Calculated properties

[r2SCAN+rVV10] Sc-P co-doped m-Hf0.5Zr0.5O2 (P21/c), 9.38 cat% Sc and 9.38 cat% P, stress-free, Hf13Zr13Sc3P3O64 SQS supercell, one configuration (remark: not checked against measurements): Hill bulk modulus = 174 GPa, Hill shear modulus = 77 GPa
[HSE06 on r2SCAN geometries] amorphous In-Ga-Zn oxide (In:Ga:Zn = 2:1:2), O atom (bonded to 3 In; 3.94 Å from the defect) at interstitial H (charge +1; as a hydroxyl; nearest metals Zn at 2.5 Å, In at 2.7 Å, Zn at 2.7 Å, In at 2.8 Å and In at 3.5 Å) (remark: such values missed their lab check; a learned potential made the glass; includes a lasting rearrangement of the glass; the sign means little, as η is near 1): quadrupole coupling C_Q of ¹⁷O = -3.02 MHz
[r2SCAN+rVV10] perovskite SrHfO3 with 4 Sn for Hf in 8 formula units, one quasi-random cell, stress-free, space group P-1, pseudocubic axes a ≤ b ≤ c (remark: not checked against measurements): lattice constant a = 4.053 Å, lattice constant b = 4.058 Å, lattice constant c = 4.059 Å, volume per formula unit = 66.76 Å³, mean bond angle at the anions that join octahedra = 158.3 degrees, largest deviation of a cell angle from 90° = 0.1 degrees
[rev-vdW-DF2] H2* + Cl* ⟶ HCl* + H* over the Si termination of HfSi(210) (axes b < c < a) (remark: freeing the products takes more than this barrier; a reactant or product has no intact minimum): H-H distance in the transition state (breaking bond) = 1.56 Å, H-Cl distance in the transition state (forming bond) = 1.34 Å, magnitude of the transition state's imaginary frequency (rigid slab) = 206 cm-1, net Bader charge on the adsorbate in the transition state = -0.58 e, zero-point correction to the forward barrier = -0.06 eV
[r2SCAN on HSE06 geometries] MgO (space group Fm-3m), B on Mg's site next to Li on Mg's site, charge +1, spin 1/2, about Cs symmetry, nucleus: Mg with 6 O at 2.00 to 2.20 Å, 2.2 Å from the atom with the most spin (remark: HSE06, which gave the structure, may spread the hole too far; the isotropic part lacks core polarization): isotropic ²⁵Mg hyperfine coupling a = 4.46 MHz, axial ²⁵Mg hyperfine coupling b (A∥ = a + 2b) = -0.57 MHz
[rev-vdW-DF2//r2SCAN+rVV10] clean Ge(001)-(2×1) apart from the reaction site, reaction Al(CH3)2* → AlCH3* + CH3* (decomposition of an adsorbed fragment; the group's CH3 moves to a surface Ge atom that is three or more bonds from its site, and its Al atom bonds to a surface Ge atom that is two bonds from its site) at the two atoms of one dimer (Ge-Al(CH3)2 and Ge-CH3), in-plane supercell area 2.56 nm² (remark: r2SCAN+rVV10 missed its lab check on barriers; a state with two lone dangling bonds may have a lower, spin-polarized form): activation barrier = 0.57 eV, reverse barrier = 0.36 eV
[DD-r2SCAN] hexagonal lanthanum sesquioxide, O_i–Ge_La complex, most stable configuration of each charge state (remark: the pair may not be bound; not checked against measurements): transition level above valence band (+2/+1) = 1.21 eV, pressure coefficient of the transition level's height above the valence band (+2/+1) = -64 meV/GPa, pressure coefficient of the transition level's depth below the conduction band (+2/+1) = 67 meV/GPa
[LAK on r2SCAN geometries] amorphous In-Ga-Zn oxide (In:Ga:Zn = 2:1:1), O atom (bonded to 2 In, 1 Ga and 1 Zn at 1.93 to 2.44 Å), defect-free, quenched sample 8 (remark: such values missed their lab check; a learned potential made the glass): quadrupole coupling C_Q of ¹⁷O = -3.40 MHz
[RPBE//rev-vdW-DF2] surface decomposition of CH2CH* to C2H2* + H* on the Al termination of NiAl(100) (remark: not checked against measurements): reaction energy (each species adsorbed separately) = -0.27 eV
[a mean-field microkinetic model on RPBE//rev-vdW-DF2 (worse than guessing on published processes)] Ru thermal ALD on Ru(10-15) with Ru(chd)(CO)3 as the precursor and O2 as the co-reactant, doses: 10 Pa for 2 s then 100 Pa for 10 s, with 5 s purges, chd: 1,3-cyclohexadiene (remark: this model missed its lab check; every site acts as a step edge in the model; the precursor already loosens a ligand as it lands; the model has no sink for the precursor's carbon, so any that stays limits growth; saturation is unsure, as dense layers rebuild the surface; unlimited, CVD-like growth from an endless supply of gas): net Ru growth per cycle (200 °C) = 140 atoms/nm², net Ru growth per cycle (300 °C) = 280 atoms/nm²
[rev-vdW-DF2] β-Si3N4(0001) with 6.0 OH/nm² and 6.0 NH/nm², band of the symmetric N-C stretch of CH3 bonded to N (3 modes per cell) at the reacting site after the step O-H* + Hf(NMe2)4 → O-Hf(NMe2)3* + HNMe2, 1.5 nm² per periodic cell (remark: not checked against measurements; the product may have lower forms): infrared intensity (per cell, field normal to the surface) = 130 km/mol
[PBEsol ΔSCF on HSE06 geometries] Al2O3 on (0001)-oriented Al0.25Ga0.75N, N atom (bonded to 2 Al at 1.89 to 2.15 Å and 2 Ga at 1.94 to 1.96 Å; 3.2 Å from the defect's centre; 0.8 Å into the Al0.25Ga0.75N from the interface at the N face (000-1) of Al0.25Ga0.75N) at an N dangling bond (backed by three Al) (charge 0; spin moment 1 μB; 1.3 Å into the Al0.25Ga0.75N from the interface at the N face (000-1) of Al0.25Ga0.75N) in a stack (remark: atoms' shifts narrowly missed their lab check; one small model of the interface; the glass has partly ordered; the mean of any spin-split line): core-level N 1s binding-energy shift (relative to the mean line inside the Al0.25Ga0.75N without the defect) = -0.41 eV
[r2SCAN+rVV10] OH-terminated α-cristobalite SiO2(101) with 4.9 single Si-OH groups per nm², band of the wag of SiH2 bonded to two O (mixed with the Si-O stretch of OH bonded to Si; one mode per cell) at the reacting site after the step O-SiH2I* + H2O → O-SiH2(OH)* + HI (earlier: SiH2I2 binds at O-H and loses I as HI), 1.6 nm² per periodic cell (remark: not checked against measurements; the product may have lower forms): infrared intensity (per cell, field normal to the surface) = 0.1 km/mol
[DFT (r2SCAN)] ordered Mg0.125Zn0.875Se (space group F-43m), Ga_Mg center, alloy with an ordered atomic arrangement: Bader charge of the Ga atom (defect charge +1) = 1.12 e
[r2SCAN with a full core hole] amorphous InGaO_x (In/Ga = 2/1), O atom (neighbours Ga at 1.86 Å (which has 5 O), Ga at 1.87 Å (6 O), In at 2.15 Å (6 O)), defect-free, melt-quenched sample 4, broadened by 1 eV, energy scale aligned to the experimental peak of ZnO (remark: not checked against measurements; a learned potential made the glass): peak cross-section of the O K-edge absorption (1st of 2 peaks) = 1.00 Mb, peak cross-section of the O K-edge absorption (2nd of 2 peaks) = 0.88 Mb
[RPBE on r2SCAN geometries] niobium disilicide (NbSi2) (space group P6_222), gallium diffusion via vacancies, Si-site substitutional–vacancy pair, vacancy also on the Si site (remark: not checked against measurements; activation energies built on it missed their lab check): migration barrier (within the (001) plane) = 0.74 eV, upper bound on the migration barrier (in all three dimensions) = 0.81 eV, top of the highest hop in which the guest moves (above the lowest guest-vacancy pair) = 0.58 eV
[LAK on r2SCAN geometries] sulfur-doped R3m InGaZnO4 with a dopant concentration of 1.4×10²¹ cm⁻³ (2.78% of the oxygen sites), Ga and Zn on distinct layers, neutral supercell dopants, site coordinated by 1 Ga + 3 Zn, host r2SCAN lattice constants, m site symmetry, SOC neglected (remark: the same calculation in HSE06 missed its lab check; another form is close in energy, and other methods may prefer it): calculated change in the band gap on doping (between the host-like band edges) = -0.129 eV
[HSE06 ΔSCF on r2SCAN+rVV10 geometries] (2×1)-reconstructed Si(100) surface with one Si–OH and one Si–H per dimer, all Si–OH on the same side of the row, Cl atom (in Cl3Sn; bonded to Sn; accepting an H bond from O; one of 3 alike) of reacted SnCl4 (split into Cl3Sn (on Si) and Cl (on Si)), adsorbate coverage of 0.85 per nm² (remark: not checked against measurements; the surface is metastable, as it has a lower form; other products may be lower): core-level Cl 2p3/2 binding-energy shift (relative to Cl bonded to Sn in gaseous SnCl4) = -2.88 eV
[rev-vdW-DF2] Ru at the coherent Cu(111)/bilayer h-BN interface, solute coverage 1 atom per 0.66 nm², 1:1 coincidence cell, 0° rotation, BN strained 0.7% and 0.7% (remark: the same calculation in r2SCAN missed its lab check; an idealized interface, with no sites tried inside the BN; includes a transfer of charge that parted faces wouldn't have): Rice-Wang change in the work of separation per solute atom (negative if embrittling) (solute on the BN fracture surface) = 4.70 eV
[r2SCAN+rVV10] short-circuited Ir(111)/Hf0.5Zr0.5O2(111)/Ir(111) capacitor with the film in the ferroelectric Pca2_1 phase, 6 cation planes thick, ordered alloy, fcc Ir strained to fit the film, abrupt single-domain model, polarization counted from cubic fluorite, with 1/2 N added for each outermost cation at its top interface, polarized toward the top interface, planes counted from the interface that the polarization points away from (remark: not checked against measurements): out-of-plane polar cation-anion offset in cation plane 1 = 0.14 Å, out-of-plane polar cation-anion offset in cation plane 2 = 0.19 Å, out-of-plane polar cation-anion offset in cation plane 3 = 0.18 Å, out-of-plane polar cation-anion offset in cation plane 4 = 0.18 Å, out-of-plane polar cation-anion offset in cation plane 5 = 0.18 Å, out-of-plane polar cation-anion offset in cation plane 6 = 0.23 Å
[DFT (r2SCAN)] BeSe (space group F-43m), (110) surface, 18.3 Å slab, relaxed in the 1×1 cell, cut between atomic planes 1.83 Å apart, with Be and Se outermost on both sides, for the Be atom 0.54 Å below the outermost atom: outward displacement from the bulk site = -0.43 Å, lateral displacement from the bulk site = 0.35 Å, Bader charge = 1.62 e, shortest Be-Se distance = 2.155 Å
[r2SCAN on HSE06 geometries] β-Ga2O3 (space group C2/m), Ge on Ga's site next to Zn on Ga's site, charge +1, spin 1/2, on the Ga site with 4 O at a mean 1.84 Å and the Ga site with 4 O at a mean 1.84 Å, about C1 symmetry, nucleus: Ge with 4 O at 1.74 to 1.78 Å, part of the defect, 4.73 Å from the atom with the most spin (remark: the isotropic part lacks core polarization): isotropic ⁷³Ge hyperfine coupling a = 0.17 MHz, axial ⁷³Ge hyperfine coupling b (A∥ = a + 2b) = -0.02 MHz
[r2SCAN-D4/SMD//B3LYP-D4 with 12 explicit outer waters] substitution equilibrium [Hf(OH)6]²⁻ + C2H4O3 ⇄ [Hf(C2H2O3)(OH)4]²⁻ + 2 H2O in aqueous medium, ligand, in any protonation state: glycolate (remark: not checked against measurements, and ωB97M-V/SMD's mean absolute error on binding constants is 2.5 log units; a structure keeps a stray imaginary mode): log10 of the equilibrium constant at 25 °C = 10.3
[PBE0-D3(BJ)/SMD//B3LYP-D4] aqueous AlCl2(H2O)-SbH2 + HBr reaction (Al–Sb cleavage, AlSb cluster model), with 3 extra waters treated explicitly, 1 mol L⁻¹ preassembled etchant, direct pathway involving no adduct (remark: this method missed its lab check; the metal has fewer neighbors than in many solids, so may react far more easily than its film; the metal may hold too few waters; ωB97M-V's barriers on metals are below measured ones): Gibbs energy barrier at 25 °C (largest rise from the reactants or any minimum reached first) = 48.7 kJ/mol, log10 of the Eyring rate per bond in s⁻¹ (25 °C, 1 mol/L of preassociated etchant) = 4.3